1. Mo₂ZrB₄ (C2/m, #12), tungsten on the molybdenum site, 1 out of 10: DFT (r2SCAN) density of states within about 0.4 eV of the Fermi energy 0.338 states/eV per atom
2. MnZrGe₂ (P4/nmm, #129): DFT (LDA) density of states within about 0.4 eV of the Fermi energy 0.518 states/eV per atom, spin polarization P close to the Fermi level 1.37 %
3. AuCuO₂ (I4₁22, #98): TASK density of states within about 0.4 eV of the Fermi energy 0.473 states/eV per atom
4. ZnAgSr₂ (P4/mmm, #123), neutral zinc-site vacancy, simulation box of 32 atoms: hybrid DFT (HSE06) density of states within about 0.4 eV of the Fermi energy 0.672 states/eV per atom
5. Mn₆ZrGe₆ (P6/mmm, #191), gallium on the germanium site (site 2 of 3), dopant: Ga, 16.7%: hybrid DFT (HSE06) density of states within about 0.4 eV of the Fermi energy 0.299 states/eV per atom, spin polarization P close to the Fermi level -12.85 %, total spin moment per cell 22.6 Bohr magnetons, maximum local spin moment 4.033 Bohr magnetons
6. La2Pd2Pb (P4/mbm): rev-vdW-DF2 density of states within about 0.4 eV of the Fermi energy 0.611 states/eV per atom
7. Sn₇Ru₂La₃ (P2/m, #10), gallium on the tin site (site 2 of 4), 1 out of 14: DFT-PBEsol density of states within about 0.4 eV of the Fermi energy 0.655 states/eV per atom
8. Ni3C (R-3c), Ta substituting for Ni, 16.7% Ta: hybrid DFT (HSE06) density of states within about 0.4 eV of the Fermi energy 0.321 states/eV per atom
9. MgPt6Pd (Fm-3m): hybrid DFT (HSE06) density of states within about 0.4 eV of the Fermi energy 0.734 states/eV per atom
10. SnCoY (Pnma, #62): EV93 density of states within about 0.4 eV of the Fermi energy 0.748 states/eV per atom
11. Ta2W3Mo2 (C2/m), Sc substituting for Ta, 25% Sc: hybrid DFT (HSE06) density of states within about 0.4 eV of the Fermi energy 0.431 states/eV per atom
12. SnPd₄Sr₂Sb₃ (P4̄m2, #115): r²SCAN-L density of states within about 0.4 eV of the Fermi energy 0.485 states/eV per atom
13. YbRu2Ge2 (I4/mmm), neutral Yb vacancy, 25-atom cell: LAK density of states within about 0.4 eV of the Fermi energy 0.502 states/eV per atom
14. Mg6Rh2Pt (P-3m1), Ir substituting for Pt, 1 in 4: r²SCAN+SOC density of states within about 0.4 eV of the Fermi energy 0.289 states/eV per atom
15. ZnPd₂Y₃ (P4/mmm, #123), cobalt on the palladium site, 1 out of 8: HISS density of states within about 0.4 eV of the Fermi energy 0.528 states/eV per atom
16. Cu₂TaTiGe₄ (P4mm, #99), neutral germanium-site vacancy (next to 4 Ge, 2 Ta and 2 Ti), simulation box of 32 atoms: DFT (LDA) density of states within about 0.4 eV of the Fermi energy 0.362 states/eV per atom